Relaxed structures from a DFT study of P on Nb's site at the 1/2⟨111⟩ edge dislocation in Nb (Im-3m)

They can include metastable forms and reference structures, such as a clean host or a free molecule. Learned potentials proposed many of the starting structures, and made any amorphous part.

The defect in the dipole's cell (Nb413P), relaxed in PBEsol with the first 234 atoms held:
414
Lattice="32.6508 0 0 0.5205 27.8185 -2.6723 0 0 8.0168" pbc="T T T"
Nb 3.41 17.716 -1.375
Nb 6.192 17.789 -1.361
Nb 11.879 22.409 -1.353
Nb 14.924 26.809 -1.356
Nb 11.954 26.943 -1.353
Nb 9.033 27.004 -1.351
Nb 8.995 17.804 -1.336
Nb 11.789 17.762 -1.32
Nb 3.279 22.367 -1.34
Nb 6.155 22.422 -1.344
Nb 9.017 22.437 -1.348
Nb 3.171 26.859 -1.346
Nb 6.121 26.969 -1.348
Nb 3.302 5.685 -0.053
Nb 6.39 5.885 -0.086
Nb 30.233 0.993 -0.014
Nb 0.581 1.146 -0.026
Nb 15.481 1.141 0.003
Nb 3.584 1.307 -0.032
Nb 12.477 1.31 0.004
Nb 6.557 1.438 -0.029
Nb 9.505 1.443 -0.002
Nb 21.5 5.403 -0.008
Nb 24.36 5.384 -0.013
Nb 27.224 5.407 -0.016
Nb 18.624 5.462 0.002
Nb 30.104 5.469 -0.021
Nb 0.351 5.561 -0.037
Nb 15.724 5.557 0.021
Nb 12.765 5.692 0.037
Nb 16.091 10.279 -0.03
Nb 32.67 10.267 0.012
Nb 2.693 10.448 0
Nb 13.425 10.468 -0.014
Nb 5.356 10.669 -0.003
Nb 10.761 10.688 -0.009
Nb 8.059 10.792 -0.005
Nb 2.559 15.285 -0.034
Nb 13.566 15.306 0.016
Nb 5.293 15.411 -0.029
Nb 10.831 15.423 0.014
Nb 8.061 15.461 -0.008
Nb 5.227 20.105 -0.019
Nb 8.063 20.132 -0.009
Nb 10.899 20.116 -0.001
Nb 2.25 24.59 0.007
Nb 13.863 24.626 -0.031
Nb 5.172 24.683 -0.001
Nb 8.065 24.728 -0.011
Nb 10.952 24.707 -0.021
Nb 9.659 5.895 0.06
Nb 4.67 8.166 1.25
Nb 7.227 8.385 1.241
Nb 20.5 3.145 1.339
Nb 23.394 3.094 1.328
Nb 26.281 3.11 1.319
Nb 17.57 3.249 1.349
Nb 29.187 3.184 1.31
Nb 32.135 3.3 1.299
Nb 2.482 3.455 1.286
Nb 5.515 3.633 1.29
Nb 8.533 3.694 1.328
Nb 20.587 7.726 1.312
Nb 23.418 7.691 1.316
Nb 26.255 7.699 1.328
Nb 29.085 7.746 1.334
Nb 17.778 7.8 1.318
Nb 31.895 7.833 1.331
Nb 15.009 7.916 1.344
Nb 2.006 7.959 1.305
Nb 1.711 12.812 1.332
Nb 4.395 12.996 1.317
Nb 12.624 12.958 1.338
Nb 7.131 13.103 1.322
Nb 9.905 13.091 1.343
Nb 4.333 17.747 1.3
Nb 7.125 17.8 1.319
Nb 9.928 17.796 1.343
Nb 4.239 22.39 1.33
Nb 7.11 22.431 1.327
Nb 9.97 22.432 1.323
Nb 12.837 22.391 1.317
Nb 1.178 26.762 1.334
Nb 15.924 26.755 1.314
Nb 4.16 26.903 1.324
Nb 12.938 26.906 1.319
Nb 7.095 26.991 1.324
Nb 10.002 26.994 1.32
Nb 14.587 3.4 1.363
Nb 11.556 3.588 1.361
Nb 12.324 8.103 1.392
Nb 9.76 8.363 1.449
Nb 12.713 17.734 1.354
Nb 1.583 1.199 2.643
Nb 4.579 1.356 2.639
Nb 7.54 1.46 2.65
Nb 31.067 5.497 2.647
Nb 1.327 5.598 2.631
Nb 4.307 5.744 2.611
Nb 7.445 5.911 2.619
Nb 16.988 10.227 2.637
Nb 3.465 15.334 2.638
Nb 6.213 15.436 2.649
Nb 3.344 20.066 2.65
Nb 11.918 24.685 2.648
Nb 31.23 1.042 2.654
Nb 16.484 1.085 2.673
Nb 13.477 1.254 2.675
Nb 10.491 1.409 2.674
Nb 19.585 5.438 2.669
Nb 22.454 5.392 2.662
Nb 25.314 5.388 2.658
Nb 28.182 5.424 2.655
Nb 16.697 5.521 2.687
Nb 13.761 5.641 2.702
Nb 10.708 5.841 2.738
Nb 0.913 10.322 2.68
Nb 14.311 10.4 2.653
Nb 3.578 10.52 2.668
Nb 11.655 10.622 2.663
Nb 6.257 10.727 2.669
Nb 8.96 10.781 2.669
Nb 11.748 15.392 2.689
Nb 8.987 15.458 2.673
Nb 6.172 20.118 2.656
Nb 9.008 20.131 2.667
Nb 11.842 20.102 2.672
Nb 3.228 24.626 2.676
Nb 6.139 24.705 2.668
Nb 9.026 24.729 2.659
Nb 5.519 8.267 3.889
Nb 21.468 3.121 4.008
Nb 24.356 3.092 3.997
Nb 27.246 3.13 3.988
Nb 18.552 3.208 4.018
Nb 30.165 3.218 3.98
Nb 0.478 3.348 3.967
Nb 15.587 3.345 4.031
Nb 3.492 3.516 3.958
Nb 12.568 3.525 4.036
Nb 6.523 3.672 3.973
Nb 9.539 3.677 4.014
Nb 21.529 7.71 3.985
Nb 24.364 7.689 3.992
Nb 27.2 7.711 4.003
Nb 18.711 7.77 3.987
Nb 30.025 7.771 4.008
Nb 0.172 7.871 3.996
Nb 15.926 7.873 4.006
Nb 2.905 8.016 3.965
Nb 13.208 8.029 4.043
Nb 8.07 8.384 3.988
Nb 2.602 12.876 4
Nb 13.518 12.897 4.004
Nb 5.299 13.046 3.986
Nb 8.057 13.111 4.001
Nb 10.819 13.059 4.019
Nb 5.261 17.772 3.977
Nb 8.06 17.805 4
Nb 10.86 17.782 4.021
Nb 5.198 22.408 4.001
Nb 8.063 22.436 3.999
Nb 10.923 22.423 3.994
Nb 2.176 26.812 4.002
Nb 5.144 26.94 3.997
Nb 13.928 26.86 3.991
Nb 8.065 27.003 3.995
Nb 10.976 26.972 3.992
Nb 10.613 8.295 4.126
Nb 17.484 1.03 5.343
Nb 32.231 1.093 5.322
Nb 14.479 1.197 5.348
Nb 2.585 1.254 5.315
Nb 5.571 1.402 5.312
Nb 11.483 1.362 5.349
Nb 8.523 1.462 5.334
Nb 20.543 5.418 5.339
Nb 23.407 5.386 5.333
Nb 26.268 5.395 5.329
Nb 29.142 5.445 5.326
Nb 32.032 5.528 5.313
Nb 2.31 5.639 5.299
Nb 5.342 5.82 5.266
Nb 15.199 10.337 5.321
Nb 1.804 10.383 5.349
Nb 12.541 10.544 5.335
Nb 4.464 10.599 5.34
Nb 9.86 10.743 5.339
Nb 7.158 10.771 5.339
Nb 4.376 15.377 5.312
Nb 7.136 15.454 5.328
Nb 4.285 20.088 5.324
Nb 7.117 20.128 5.332
Nb 9.954 20.126 5.343
Nb 12.782 20.083 5.344
Nb 4.203 24.656 5.346
Nb 7.102 24.72 5.337
Nb 9.988 24.722 5.328
Nb 12.888 24.658 5.317
Nb 17.661 5.49 5.352
Nb 14.746 5.596 5.37
Nb 11.752 5.76 5.393
Nb 8.58 5.912 5.356
Nb 31.768 10.217 5.36
Nb 9.91 15.445 5.353
Nb 12.66 15.353 5.362
Nb 31.147 3.257 6.648
Nb 1.477 3.4 6.634
Nb 4.504 3.579 6.631
Nb 3.794 8.084 6.621
Nb 6.368 8.347 6.551
Nb 22.432 3.104 6.676
Nb 25.318 3.097 6.667
Nb 19.529 3.174 6.687
Nb 28.215 3.155 6.657
Nb 16.581 3.294 6.699
Nb 13.58 3.459 6.709
Nb 10.547 3.64 6.699
Nb 7.53 3.692 6.659
Nb 19.647 7.746 6.658
Nb 22.473 7.699 6.658
Nb 25.31 7.691 6.669
Nb 28.143 7.726 6.677
Nb 16.848 7.834 6.669
Nb 30.961 7.8 6.679
Nb 1.093 7.912 6.66
Nb 14.101 7.968 6.701
Nb 8.903 8.386 6.742
Nb 14.409 12.833 6.669
Nb 3.497 12.938 6.667
Nb 11.725 13.014 6.689
Nb 6.211 13.083 6.66
Nb 8.982 13.107 6.681
Nb 11.458 8.194 6.768
Nb 27.969 17.245 -1.355
Nb 30.626 17.426 -1.371
Nb 0.666 17.587 -1.377
Nb 20.63 22.082 -1.385
Nb 17.655 22.243 -1.377
Nb 14.754 22.342 -1.361
Nb 20.947 26.458 -1.362
Nb 17.938 26.641 -1.361
Nb 22.579 17.132 -1.338
Nb 25.27 17.096 -1.343
Nb 19.925 17.329 -1.338
Nb 17.254 17.507 -1.328
Nb 14.546 17.656 -1.317
Nb 23.851 21.758 -1.331
Nb 27.14 21.998 -1.302
Nb 30.135 22.163 -1.323
Nb 33.045 22.283 -1.335
Nb 23.901 26.327 -1.348
Nb 26.827 26.388 -1.328
Nb 29.814 26.55 -1.326
Nb 32.826 26.712 -1.335
Nb 21.93 19.624 -0.108
Nb 21.447 0.845 -0.003
Nb 24.351 0.806 -0.009
Nb 27.263 0.862 -0.01
Nb 18.488 0.976 -0.002
Nb 24.371 10.023 -0.018
Nb 27.17 10.047 0.003
Nb 18.808 10.144 -0.039
Nb 21.574 10.051 -0.035
Nb 29.943 10.136 0.012
Nb 24.379 14.735 -0.018
Nb 21.637 14.812 -0.024
Nb 27.125 14.798 -0.01
Nb 29.825 14.94 -0.019
Nb 18.942 14.961 -0.011
Nb 16.263 15.14 0.005
Nb 32.507 15.116 -0.03
P 24.385 19.256 -0.025
Nb 19.232 19.823 -0.034
Nb 29.537 19.795 0.004
Nb 32.249 19.935 -0.021
Nb 2.404 20.036 -0.025
Nb 16.52 19.963 -0.006
Nb 13.72 20.058 0.001
Nb 22.884 24.09 -0.038
Nb 25.874 24.078 0.016
Nb 19.837 24.313 -0.047
Nb 28.918 24.282 0.025
Nb 16.819 24.499 -0.042
Nb 31.936 24.462 0.018
Nb 26.843 19.604 0.078
Nb 23.449 12.374 1.309
Nb 26.219 12.394 1.33
Nb 20.694 12.452 1.299
Nb 28.972 12.483 1.339
Nb 17.982 12.593 1.307
Nb 31.68 12.635 1.337
Nb 15.303 12.773 1.32
Nb 23.494 17.105 1.309
Nb 26.188 17.117 1.303
Nb 20.798 17.266 1.322
Nb 28.845 17.306 1.307
Nb 18.145 17.451 1.341
Nb 31.519 17.481 1.299
Nb 1.576 17.633 1.293
Nb 24.9 21.755 1.299
Nb 21.617 22.017 1.272
Nb 18.626 22.194 1.294
Nb 31.105 22.212 1.349
Nb 1.358 22.311 1.335
Nb 15.718 22.314 1.308
Nb 24.864 26.324 1.331
Nb 21.934 26.406 1.313
Nb 27.812 26.435 1.347
Nb 18.941 26.585 1.309
Nb 30.815 26.603 1.343
Nb 15.458 17.612 1.352
Nb 28.127 22.056 1.359
Nb 22.725 19.508 2.496
Nb 22.502 10.035 2.641
Nb 19.722 10.102 2.633
Nb 30.723 14.996 2.649
Nb 0.754 15.174 2.641
Nb 20.141 19.756 2.614
Nb 0.539 19.971 2.647
Nb 20.857 24.24 2.635
Nb 17.823 24.44 2.628
Nb 14.843 24.59 2.64
Nb 22.419 0.819 2.669
Nb 25.316 0.81 2.66
Nb 19.481 0.926 2.669
Nb 28.245 0.901 2.66
Nb 25.305 10.021 2.661
Nb 28.099 10.069 2.679
Nb 30.858 10.174 2.685
Nb 22.53 14.731 2.657
Nb 25.295 14.736 2.654
Nb 28.037 14.826 2.66
Nb 19.833 14.897 2.657
Nb 17.154 15.076 2.672
Nb 14.47 15.255 2.685
Nb 25.233 19.389 2.701
Nb 27.765 19.651 2.715
Nb 30.431 19.845 2.665
Nb 17.425 19.925 2.665
Nb 14.653 20.03 2.673
Nb 23.879 24.073 2.652
Nb 26.876 24.142 2.68
Nb 29.924 24.347 2.696
Nb 32.929 24.508 2.685
Nb 21.608 12.411 3.976
Nb 24.375 12.364 3.99
Nb 27.144 12.403 4.006
Nb 18.88 12.54 3.976
Nb 29.879 12.526 4.012
Nb 16.193 12.711 3.987
Nb 32.574 12.693 4.008
Nb 24.382 17.03 3.991
Nb 21.702 17.182 3.989
Nb 27.064 17.167 3.995
Nb 19.036 17.387 4.009
Nb 29.734 17.362 3.978
Nb 32.414 17.537 3.969
Nb 16.36 17.562 4.021
Nb 2.488 17.677 3.966
Nb 13.635 17.698 4.027
Nb 22.74 21.908 3.956
Nb 26.009 21.892 4.03
Nb 19.634 22.145 3.969
Nb 29.124 22.116 4.021
Nb 32.079 22.246 4.011
Nb 2.318 22.341 4.005
Nb 16.682 22.279 3.978
Nb 13.796 22.368 3.987
Nb 25.848 26.349 4.008
Nb 22.917 26.361 3.993
Nb 19.941 26.526 3.981
Nb 28.815 26.496 4.019
Nb 16.93 26.7 3.984
Nb 31.822 26.658 4.013
Nb 23.386 0.81 5.338
Nb 26.285 0.831 5.332
Nb 20.467 0.883 5.339
Nb 29.234 0.945 5.331
Nb 23.438 10.022 5.32
Nb 26.241 10.032 5.341
Nb 20.647 10.074 5.307
Nb 17.894 10.183 5.308
Nb 23.461 14.741 5.326
Nb 26.229 14.721 5.323
Nb 20.727 14.841 5.324
Nb 28.932 14.878 5.328
Nb 18.046 15.017 5.34
Nb 31.615 15.054 5.318
Nb 1.652 15.233 5.312
Nb 23.54 19.395 5.271
Nb 21.008 19.679 5.273
Nb 18.338 19.873 5.323
Nb 31.345 19.896 5.323
Nb 1.469 20.005 5.319
Nb 15.582 19.998 5.343
Nb 24.877 24.067 5.342
Nb 21.879 24.161 5.314
Nb 18.83 24.382 5.297
Nb 15.829 24.547 5.307
Nb 29.025 10.096 5.356
Nb 15.368 15.197 5.354
Nb 28.629 19.729 5.373
Nb 27.899 24.214 5.359
Nb 30.932 24.403 5.365
Nb 1.267 24.553 5.353
Nb 26.045 19.493 5.489
Nb 19.784 12.495 6.646
Nb 22.53 12.398 6.651
Nb 25.3 12.371 6.671
Nb 28.059 12.442 6.684
Nb 30.78 12.577 6.684
Nb 17.085 12.652 6.656
Nb 0.815 12.755 6.679

The defect in the dipole's cell (Nb413P), relaxed in PBEsol with the first 234 atoms held:
414
Lattice="32.6508 0 0 0.5205 27.8185 -2.6723 0 0 8.0168" pbc="T T T"
Nb 6.192 17.789 -1.361
Nb 11.879 22.409 -1.353
Nb 14.924 26.809 -1.356
Nb 11.954 26.943 -1.353
Nb 9.033 27.004 -1.351
Nb 8.995 17.804 -1.336
Nb 11.789 17.762 -1.32
Nb 6.155 22.422 -1.344
Nb 9.017 22.437 -1.348
Nb 3.171 26.859 -1.346
Nb 6.121 26.969 -1.348
Nb 3.302 5.685 -0.053
Nb 6.39 5.885 -0.086
Nb 18.482 0.978 -0.004
Nb 0.581 1.146 -0.026
Nb 15.481 1.141 0.003
Nb 3.584 1.307 -0.032
Nb 12.477 1.31 0.004
Nb 6.557 1.438 -0.029
Nb 9.505 1.443 -0.002
Nb 21.5 5.403 -0.008
Nb 24.36 5.384 -0.013
Nb 27.224 5.407 -0.016
Nb 18.624 5.462 0.002
Nb 30.104 5.469 -0.021
Nb 0.351 5.561 -0.037
Nb 15.724 5.557 0.021
Nb 12.765 5.692 0.037
Nb 16.091 10.279 -0.03
Nb 32.67 10.267 0.012
Nb 2.693 10.448 0
Nb 13.425 10.468 -0.014
Nb 5.356 10.669 -0.003
Nb 10.761 10.688 -0.009
Nb 8.059 10.792 -0.005
Nb 13.566 15.306 0.016
Nb 5.293 15.411 -0.029
Nb 10.831 15.423 0.014
Nb 8.061 15.461 -0.008
Nb 5.227 20.105 -0.019
Nb 8.063 20.132 -0.009
Nb 10.899 20.116 -0.001
Nb 13.72 20.061 -0.001
Nb 13.863 24.626 -0.031
Nb 5.172 24.683 -0.001
Nb 8.065 24.728 -0.011
Nb 10.952 24.707 -0.021
Nb 9.659 5.895 0.06
Nb 4.67 8.166 1.25
Nb 7.227 8.385 1.241
Nb 20.5 3.145 1.339
Nb 23.394 3.094 1.328
Nb 26.281 3.11 1.319
Nb 17.57 3.249 1.349
Nb 29.187 3.184 1.31
Nb 32.135 3.3 1.299
Nb 2.482 3.455 1.286
Nb 5.515 3.633 1.29
Nb 8.533 3.694 1.328
Nb 20.587 7.726 1.312
Nb 23.418 7.691 1.316
Nb 26.255 7.699 1.328
Nb 29.085 7.746 1.334
Nb 17.778 7.8 1.318
Nb 31.895 7.833 1.331
Nb 15.009 7.916 1.344
Nb 2.006 7.959 1.305
Nb 15.299 12.77 1.318
Nb 4.395 12.996 1.317
Nb 12.624 12.958 1.338
Nb 7.131 13.103 1.322
Nb 9.905 13.091 1.343
Nb 4.333 17.747 1.3
Nb 7.125 17.8 1.319
Nb 9.928 17.796 1.343
Nb 4.239 22.39 1.33
Nb 7.11 22.431 1.327
Nb 9.97 22.432 1.323
Nb 12.837 22.391 1.317
Nb 1.178 26.762 1.334
Nb 15.924 26.755 1.314
Nb 4.16 26.903 1.324
Nb 12.938 26.906 1.319
Nb 7.095 26.991 1.324
Nb 10.002 26.994 1.32
Nb 14.587 3.4 1.363
Nb 11.556 3.588 1.361
Nb 12.324 8.103 1.392
Nb 9.76 8.363 1.449
Nb 12.713 17.734 1.354
Nb 1.583 1.199 2.643
Nb 4.579 1.356 2.639
Nb 7.54 1.46 2.65
Nb 31.067 5.497 2.647
Nb 1.327 5.598 2.631
Nb 4.307 5.744 2.611
Nb 7.445 5.911 2.619
Nb 16.988 10.227 2.637
Nb 3.465 15.334 2.638
Nb 6.213 15.436 2.649
Nb 14.843 24.587 2.638
Nb 11.918 24.685 2.648
Nb 31.23 1.042 2.654
Nb 16.484 1.085 2.673
Nb 13.477 1.254 2.675
Nb 10.491 1.409 2.674
Nb 19.585 5.438 2.669
Nb 22.454 5.392 2.662
Nb 25.314 5.388 2.658
Nb 28.182 5.424 2.655
Nb 16.697 5.521 2.687
Nb 13.761 5.641 2.702
Nb 10.708 5.841 2.738
Nb 0.913 10.322 2.68
Nb 14.311 10.4 2.653
Nb 3.578 10.52 2.668
Nb 11.655 10.622 2.663
Nb 6.257 10.727 2.669
Nb 8.96 10.781 2.669
Nb 14.467 15.253 2.684
Nb 11.748 15.392 2.689
Nb 8.987 15.458 2.673
Nb 6.172 20.118 2.656
Nb 9.008 20.131 2.667
Nb 11.842 20.102 2.672
Nb 3.228 24.626 2.676
Nb 6.139 24.705 2.668
Nb 9.026 24.729 2.659
Nb 5.519 8.267 3.889
Nb 21.468 3.121 4.008
Nb 24.356 3.092 3.997
Nb 27.246 3.13 3.988
Nb 18.552 3.208 4.018
Nb 30.165 3.218 3.98
Nb 0.478 3.348 3.967
Nb 15.587 3.345 4.031
Nb 3.492 3.516 3.958
Nb 12.568 3.525 4.036
Nb 6.523 3.672 3.973
Nb 9.539 3.677 4.014
Nb 21.529 7.71 3.985
Nb 24.364 7.689 3.992
Nb 27.2 7.711 4.003
Nb 18.711 7.77 3.987
Nb 30.025 7.771 4.008
Nb 0.172 7.871 3.996
Nb 15.926 7.873 4.006
Nb 2.905 8.016 3.965
Nb 13.208 8.029 4.043
Nb 8.07 8.384 3.988
Nb 2.602 12.876 4
Nb 13.518 12.897 4.004
Nb 5.299 13.046 3.986
Nb 8.057 13.111 4.001
Nb 10.819 13.059 4.019
Nb 13.632 17.699 4.026
Nb 5.261 17.772 3.977
Nb 8.06 17.805 4
Nb 10.86 17.782 4.021
Nb 5.198 22.408 4.001
Nb 8.063 22.436 3.999
Nb 10.923 22.423 3.994
Nb 13.797 22.369 3.985
Nb 2.176 26.812 4.002
Nb 5.144 26.94 3.997
Nb 13.928 26.86 3.991
Nb 8.065 27.003 3.995
Nb 10.976 26.972 3.992
Nb 10.613 8.295 4.126
Nb 17.484 1.03 5.343
Nb 32.231 1.093 5.322
Nb 14.479 1.197 5.348
Nb 2.585 1.254 5.315
Nb 5.571 1.402 5.312
Nb 11.483 1.362 5.349
Nb 8.523 1.462 5.334
Nb 20.543 5.418 5.339
Nb 23.407 5.386 5.333
Nb 26.268 5.395 5.329
Nb 29.142 5.445 5.326
Nb 32.032 5.528 5.313
Nb 2.31 5.639 5.299
Nb 5.342 5.82 5.266
Nb 17.893 10.18 5.306
Nb 15.199 10.337 5.321
Nb 1.804 10.383 5.349
Nb 12.541 10.544 5.335
Nb 4.464 10.599 5.34
Nb 9.86 10.743 5.339
Nb 7.158 10.771 5.339
Nb 4.376 15.377 5.312
Nb 7.136 15.454 5.328
Nb 4.285 20.088 5.324
Nb 7.117 20.128 5.332
Nb 9.954 20.126 5.343
Nb 12.782 20.083 5.344
Nb 4.203 24.656 5.346
Nb 7.102 24.72 5.337
Nb 9.988 24.722 5.328
Nb 12.888 24.658 5.317
Nb 17.661 5.49 5.352
Nb 14.746 5.596 5.37
Nb 11.752 5.76 5.393
Nb 8.58 5.912 5.356
Nb 9.91 15.445 5.353
Nb 12.66 15.353 5.362
Nb 31.147 3.257 6.648
Nb 1.477 3.4 6.634
Nb 4.504 3.579 6.631
Nb 3.794 8.084 6.621
Nb 6.368 8.347 6.551
Nb 22.432 3.104 6.676
Nb 25.318 3.097 6.667
Nb 19.529 3.174 6.687
Nb 28.215 3.155 6.657
Nb 16.581 3.294 6.699
Nb 13.58 3.459 6.709
Nb 10.547 3.64 6.699
Nb 7.53 3.692 6.659
Nb 19.647 7.746 6.658
Nb 22.473 7.699 6.658
Nb 25.31 7.691 6.669
Nb 28.143 7.726 6.677
Nb 16.848 7.834 6.669
Nb 30.961 7.8 6.679
Nb 1.093 7.912 6.66
Nb 14.101 7.968 6.701
Nb 8.903 8.386 6.742
Nb 14.409 12.833 6.669
Nb 3.497 12.938 6.667
Nb 11.725 13.014 6.689
Nb 6.211 13.083 6.66
Nb 8.982 13.107 6.681
Nb 11.458 8.194 6.768
Nb 22.615 17.149 -1.359
Nb 27.977 17.203 -1.352
Nb 30.642 17.416 -1.369
Nb 0.674 17.586 -1.378
Nb 3.409 17.715 -1.377
Nb 23.733 21.88 -1.373
Nb 20.607 22.099 -1.38
Nb 17.647 22.237 -1.371
Nb 14.756 22.338 -1.362
Nb 23.899 26.344 -1.355
Nb 20.931 26.482 -1.366
Nb 17.926 26.647 -1.363
Nb 25.296 17.033 -1.348
Nb 19.94 17.335 -1.34
Nb 17.265 17.511 -1.327
Nb 14.553 17.658 -1.319
Nb 27.003 21.927 -1.31
Nb 30.094 22.16 -1.328
Nb 33.042 22.286 -1.336
Nb 3.279 22.37 -1.342
Nb 26.83 26.371 -1.339
Nb 29.806 26.539 -1.33
Nb 32.818 26.708 -1.336
Nb 21.905 19.618 -0.089
Nb 24.359 0.806 -0.012
Nb 21.449 0.854 -0.009
Nb 27.264 0.855 -0.017
Nb 30.225 0.987 -0.018
Nb 24.369 10.019 -0.017
Nb 27.17 10.046 0.005
Nb 18.806 10.143 -0.038
Nb 21.572 10.052 -0.034
Nb 29.944 10.129 0.015
Nb 24.377 14.732 -0.013
Nb 27.142 14.745 -0.016
Nb 21.631 14.805 -0.021
Nb 29.836 14.926 -0.016
Nb 18.943 14.965 -0.008
Nb 16.266 15.142 0.005
Nb 32.515 15.109 -0.027
Nb 2.558 15.285 -0.034
Nb 24.439 19.393 -0.032
Nb 19.257 19.823 -0.03
Nb 29.544 19.782 0.018
Nb 32.273 19.942 -0.025
Nb 2.407 20.04 -0.027
Nb 16.513 19.958 -0.006
Nb 22.865 24.132 -0.027
Nb 25.861 24.079 0.002
Nb 19.818 24.332 -0.05
Nb 28.885 24.256 0.014
Nb 16.812 24.499 -0.042
Nb 31.917 24.451 0.016
Nb 2.246 24.593 0.005
Nb 26.953 19.527 0.136
Nb 23.447 12.384 1.314
Nb 26.219 12.382 1.336
Nb 20.691 12.459 1.304
Nb 28.97 12.477 1.345
Nb 17.981 12.599 1.308
Nb 31.68 12.63 1.34
Nb 1.709 12.813 1.332
Nb 23.482 17.097 1.33
Nb 26.181 17.119 1.328
Nb 20.828 17.277 1.331
Nb 28.878 17.293 1.318
Nb 18.16 17.454 1.342
Nb 31.534 17.479 1.3
Nb 1.581 17.634 1.293
Nb 21.614 22.034 1.279
Nb 18.625 22.2 1.291
Nb 31.099 22.205 1.346
Nb 1.356 22.32 1.334
Nb 15.716 22.306 1.307
Nb 24.882 26.324 1.322
Nb 21.934 26.423 1.306
Nb 27.812 26.419 1.339
Nb 18.934 26.59 1.308
Nb 30.808 26.596 1.34
Nb 15.46 17.612 1.352
Nb 24.856 21.759 1.373
Nb 28.107 22.033 1.372
Nb 22.501 10.035 2.642
Nb 19.723 10.109 2.634
Nb 0.758 15.172 2.641
Nb 22.837 19.581 2.552
Nb 20.153 19.772 2.63
Nb 0.533 19.978 2.648
Nb 3.344 20.066 2.647
Nb 23.865 24.074 2.637
Nb 20.825 24.268 2.623
Nb 17.805 24.451 2.626
Nb 22.425 0.824 2.665
Nb 25.325 0.814 2.657
Nb 19.479 0.933 2.667
Nb 28.245 0.894 2.658
Nb 25.302 10.025 2.663
Nb 28.097 10.068 2.682
Nb 30.857 10.176 2.687
Nb 25.293 14.736 2.661
Nb 22.544 14.78 2.652
Nb 28.033 14.834 2.666
Nb 19.841 14.912 2.659
Nb 30.727 14.993 2.653
Nb 17.16 15.084 2.673
P 25.3 19.257 2.704
Nb 27.749 19.649 2.738
Nb 30.459 19.845 2.67
Nb 17.452 19.92 2.661
Nb 14.656 20.027 2.671
Nb 26.854 24.101 2.69
Nb 29.905 24.328 2.693
Nb 32.921 24.508 2.686
Nb 22.589 21.986 3.949
Nb 21.605 12.423 3.976
Nb 24.367 12.368 3.99
Nb 27.136 12.413 4.01
Nb 18.881 12.544 3.978
Nb 29.879 12.525 4.015
Nb 16.195 12.714 3.988
Nb 32.576 12.691 4.009
Nb 24.403 17.084 3.98
Nb 21.708 17.221 3.992
Nb 27.091 17.155 3.972
Nb 19.05 17.398 4.011
Nb 29.75 17.358 3.978
Nb 32.429 17.534 3.97
Nb 16.367 17.564 4.019
Nb 2.494 17.677 3.965
Nb 25.897 21.766 4.002
Nb 29.102 22.1 4.024
Nb 19.593 22.151 3.962
Nb 2.32 22.345 4.004
Nb 16.682 22.276 3.975
Nb 32.073 22.253 4.018
Nb 25.846 26.333 4.002
Nb 22.919 26.379 3.982
Nb 19.934 26.538 3.978
Nb 28.8 26.472 4.013
Nb 16.922 26.704 3.984
Nb 31.811 26.652 4.01
Nb 23.634 19.484 5.166
Nb 23.395 0.808 5.337
Nb 26.292 0.826 5.328
Nb 20.466 0.89 5.338
Nb 29.231 0.937 5.328
Nb 23.432 10.025 5.32
Nb 26.235 10.029 5.342
Nb 20.643 10.074 5.307
Nb 23.442 14.712 5.336
Nb 26.212 14.749 5.333
Nb 20.735 14.853 5.328
Nb 28.944 14.867 5.333
Nb 18.051 15.023 5.341
Nb 31.623 15.05 5.32
Nb 1.656 15.23 5.311
Nb 21.055 19.702 5.272
Nb 18.35 19.878 5.33
Nb 31.354 19.895 5.332
Nb 1.474 20.011 5.318
Nb 15.587 19.993 5.341
Nb 24.862 24.067 5.329
Nb 21.842 24.201 5.309
Nb 18.809 24.391 5.297
Nb 15.823 24.547 5.308
Nb 29.021 10.096 5.357
Nb 31.766 10.218 5.358
Nb 15.37 15.201 5.352
Nb 26.137 19.399 5.406
Nb 28.668 19.708 5.374
Nb 27.864 24.177 5.353
Nb 30.911 24.395 5.364
Nb 1.26 24.553 5.353
Nb 19.783 12.497 6.649
Nb 22.522 12.389 6.654
Nb 25.294 12.367 6.672
Nb 28.059 12.431 6.685
Nb 30.783 12.572 6.687
Nb 17.086 12.654 6.656
Nb 0.818 12.751 6.68
